First-principles data

[SevenNet-l3i5 (machine-learned potential)] Sr4PbSe5 [I4/mmm] (remark: without LO-TO splitting): highest phonon wavenumber at q = 0 (without LO–TO splitting) = 155 cm⁻¹
[PET-OMat-S (machine-learned potential)] MgZrPdIn [F-43m] (remark: without LO-TO splitting): highest phonon wavenumber at q = 0 (without LO–TO splitting) = 228 cm⁻¹
[DFT (PBEsol)] ordered Hf0.75Zr0.25O2 [I-42m], +2% equibiaxial strain in (001), other strain components zero (remark: without LO-TO splitting): highest phonon wavenumber at q = 0 (without LO–TO splitting) = 667 cm⁻¹
[DFT (PBEsol)] Pt3Cu2 [R-3m] (remark: without LO-TO splitting): highest phonon wavenumber at q = 0 (without LO–TO splitting) = 246 cm⁻¹
[DFT (PBEsol)] AlB2-type hafnium diboride, uniaxial strain ∥ [0001]: +3% (remark: without LO-TO splitting): highest phonon wavenumber at q = 0 (without LO–TO splitting) = 840 cm⁻¹
[PET-MAD-S 1.6 (machine-learned potential)] Ba4Ru2SO7 [C2/m] (remark: without LO-TO splitting): highest phonon wavenumber at q = 0 (without LO–TO splitting) = 598 cm⁻¹
[rVV10] C2N2O6S2 [C2/c], at 1.5 GPa (remark: without LO-TO splitting): highest phonon wavenumber at q = 0 (without LO–TO splitting) = 1630 cm⁻¹
[DFT (r2SCAN)] Ta3Ni [Pm-3n] (remark: without LO-TO splitting): highest phonon wavenumber at q = 0 (without LO–TO splitting) = 274 cm⁻¹
[MACE-MPA-0 (machine-learned potential)] NbAg2 [Immm] (remark: without LO-TO splitting): highest phonon wavenumber at q = 0 (without LO–TO splitting) = 163 cm⁻¹
[hybrid DFT (HSE06)] HfZn3Ga3 [R-3m] (remark: without LO-TO splitting): highest phonon wavenumber at q = 0 (without LO–TO splitting) = 231 cm⁻¹
[DFT (r2SCAN)] AuTaF6 [P42/mcm] (remark: without LO-TO splitting): highest phonon wavenumber at q = 0 (without LO–TO splitting) = 688 cm⁻¹
[hybrid DFT (HSE06)] Cu2HfP2 [P-3m1], under biaxial strain of -1.5% in the (0001) plane (remark: without LO-TO splitting): highest phonon wavenumber at q = 0 (without LO–TO splitting) = 356 cm⁻¹
[PET-MAD-S 1.6 (machine-learned potential)] SnIn2Se2Te2 [Imm2] (remark: without LO-TO splitting): highest phonon wavenumber at q = 0 (without LO–TO splitting) = 199 cm⁻¹
[hybrid DFT (HSE06)] V5Fe [Cmmm] (remark: without LO-TO splitting): highest phonon wavenumber at q = 0 (without LO–TO splitting) = 329 cm⁻¹
[PET-OMat-S (machine-learned potential)] Mg3PN3 [P63/mmc] (remark: without LO-TO splitting): highest phonon wavenumber at q = 0 (without LO–TO splitting) = 971 cm⁻¹
[PET-OMAD-S (machine-learned potential)] TiAu6In [C2/m] (remark: without LO-TO splitting): highest phonon wavenumber at q = 0 (without LO–TO splitting) = 199 cm⁻¹
[PET-OMAD-S (machine-learned potential)] Zn2Cd3S3Te2 [R3m] (remark: without LO-TO splitting): highest phonon wavenumber at q = 0 (without LO–TO splitting) = 305 cm⁻¹
[PET-OMat-S (machine-learned potential)] ordered IrGe0.5Si0.5 [P4/nmm] (remark: without LO-TO splitting): highest phonon wavenumber at q = 0 (without LO–TO splitting) = 363 cm⁻¹
[PET-MAD-S 1.6+D3(BJ) (machine-learned potential)] C2Cl6Br5SeTa [Cmc21] (remark: without LO-TO splitting): highest phonon wavenumber at q = 0 (without LO–TO splitting) = 764 cm⁻¹
[PET-OMAD-S (machine-learned potential)] Pb7STe6 [R-3m] (remark: without LO-TO splitting): highest phonon wavenumber at q = 0 (without LO–TO splitting) = 181 cm⁻¹
[PET-OMat-S (machine-learned potential)] Ti5Mo4Cu [P4/mmm] (remark: without LO-TO splitting): highest phonon wavenumber at q = 0 (without LO–TO splitting) = 265 cm⁻¹
[MACE-MPA-0 (machine-learned potential)] SrInAlSe4 [P4/nbm] (remark: without LO-TO splitting): highest phonon wavenumber at q = 0 (without LO–TO splitting) = 347 cm⁻¹
[hybrid DFT (HSE06)] Y2TaNbSn2 [P-4m2] (remark: without LO-TO splitting): highest phonon wavenumber at q = 0 (without LO–TO splitting) = 214 cm⁻¹
[PET-OMat-S (machine-learned potential)] Nb3InO9 [P6mm] (remark: without LO-TO splitting): highest phonon wavenumber at q = 0 (without LO–TO splitting) = 813 cm⁻¹